crystal & space group & case & functional & result \\
\hline
AgO$_6$Sb$_3$ & #10 & same cell size and shape as AgBi$_3$O$_6$ & DFT (PBEsol) & mean nearest-neighbour distance 2.113 Å; mean distance between the Sb site and its first-shell neighbors 2.402 Å \\
Hg$_2$MgS$_6$Zn$_3$ & #8 & under +4.5% shear between [001] and [010] & hybrid DFT (HSE06) & mean nearest-neighbour distance 2.397 Å; shortest center-to-vertex distance in the S coordination polyhedron 2.346 Å; largest S–ligand distance in the first coordination shell 2.542 Å \\
CsLi$_2$P & #166 & same cell size and shape as CsLi$_2$As & DFT (PBEsol) & mean nearest-neighbour distance 2.768 Å; mean bond length between the P site and its 6 nearest neighbours 2.587 Å \\
Ag$_2$LaZn & #166 & same cell size and shape as SrAg$_2$Zn & DFT (r2SCAN) & mean nearest-neighbour distance 2.865 Å; mean bond length between the La site and its 14 nearest neighbours 3.516 Å \\
Cd$_6$S$_2$SeTe$_3$ & #1 & same cell size and shape as Hg$_6$S$_2$Te$_3$Se & DFT (r2SCAN) & mean nearest-neighbour distance 2.648 Å; mean bond length between the Cd site and its 4 nearest neighbours 2.728 Å \\
wurtzite InN & P63mc & +3% shear strain between [1-100] and [0001] & DFT (r2SCAN) & mean nearest-neighbour distance 2.161 Å; shortest center-to-vertex distance in the In coordination polyhedron 2.161 Å; largest In–ligand distance in the first coordination shell 2.173 Å \\
Al$_2$B$_5$N$_6$P & #160 & ε$_{biax}$ = +3% in the (0001) plane, all other strains zero & DFT (r2SCAN) & mean nearest-neighbour distance 1.650 Å; shortest center-to-vertex distance in the P coordination polyhedron 1.856 Å; largest P–ligand distance in the first coordination shell 1.966 Å \\
BaSrS2O6 & R-3 & on the lattice of BaSrSe2O6 & DFT (r2SCAN) & mean nearest-neighbour distance 1.781 Å; mean bond length between the S site and its 3 nearest neighbours 1.539 Å \\
strontium thioaluminate & #97 & same cell size and shape as BaAl$_2$S$_4$ & DFT (r2SCAN) & mean nearest-neighbour distance 2.414 Å; mean bond length between the Sr site and its 8 nearest neighbours 3.298 Å \\
dicalcium cuprate & #71 & same cell size and shape as Sr$_2$CuO$_3$ & DFT (r2SCAN) & mean nearest-neighbour distance 2.136 Å; mean bond length between the Ca site and its 7 nearest neighbours 2.592 Å \\
rock-salt hafnium mononitride & #225 & under +5.4% shear between [001] and [110] & DFT (r2SCAN) & mean nearest-neighbour distance 2.263 Å; shortest center-to-vertex distance in the Hf coordination polyhedron 2.263 Å; largest Hf–ligand distance in the first coordination shell 2.263 Å \\
NiCuAl2 & P4/mmm & on the lattice of NiPtAl2 & DFT (r2SCAN) & mean nearest-neighbour distance 2.586 Å; mean bond length between the Cu site and its 14 nearest neighbours 2.755 Å \\
CaScTaAu$_2$ & I-4m2 & on the lattice of CaScTaIr2 & DFT (r2SCAN) & mean nearest-neighbour distance 2.741 Å; mean bond length between the Au site and its 5 nearest neighbours 2.614 Å \\
tetragonal yttrium dicarbide & #139 & +2% [110] uniaxial strain, lateral dimensions fixed & DFT (r2SCAN) & mean nearest-neighbour distance 1.677 Å; shortest center-to-vertex distance in the Y coordination polyhedron 2.446 Å; largest Y–ligand distance in the first coordination shell 2.729 Å \\
Al$_2$AsIn$_2$N$_3$ & #5 & same cell size and shape as In$_2$Al$_2$N$_3$P & DFT (r2SCAN) & mean nearest-neighbour distance 2.022 Å; mean bond length between the As site and its 4 nearest neighbours 2.407 Å \\
4H-tin(IV) sulfide & - & ε$_{biax}$ = +4.5% in the (0001) plane, all other strains zero & r2SCAN+D3(BJ) & mean nearest-neighbour distance 2.618 Å; shortest center-to-vertex distance in the S coordination polyhedron 2.618 Å; largest S–ligand distance in the first coordination shell 2.618 Å \\